Calculated properties

RPBE gives hcp Ru (10-11)[1-210] symmetric tilt grain boundary containing Zr (1 solute atom per 0.66 nm²) (remark: the same calculation in r2SCAN missed its lab check) a segregation energy from a substitutional site in bulk Ru (negative if bound) (most stable site) of -0.55 eV.